DFT results

ZrSnI6 (R-3) was studied in HSE12s, where its calculated minimum direct band gap equals 1.933 eV. LiGeP (P3m1) was studied in PBEsol, where its calculated minimum direct band gap equals 1.706 eV. Within DD-r2SCANH, PbZn2SrTeSe3 (Pm) is found to have a calculated minimum direct band gap of 2.535 eV. rocksalt SrO (Fm-3m) was studied in HSE12s, where its calculated minimum direct band gap equals 5.114 eV. As measured, it has a smallest direct gap of 5.79 eV (NaCl structure, 2 K, at X).